Q: What does HSE06 on r2SCAN geometries give for a Zn atom (bonded to 4 O; 2.55 Å from the defect) at interstitial H (charge +1; as a hydroxyl; nearest metals Ga at 2.4 Å, Zn at 2.6 Å, Ga at 2.6 Å, In at 2.7 Å and In at 2.7 Å) in a-InGaZnO4 model prepared by cooling at 270 K/ps (remark: such values missed their lab check; a learned potential made the glass)?
A: The electric quadrupole interaction constant C_Q(⁶⁷Zn) is 34.4 MHz.